DFT results

According to r²SCAN, La2Mg4PtRu (space group Amm2, #38) has a colour CIELAB (L*) of 78, a colour CIELAB (a*) of 0.00, a colour CIELAB (b*) of -1 and a colour CIELAB (C*) of 1.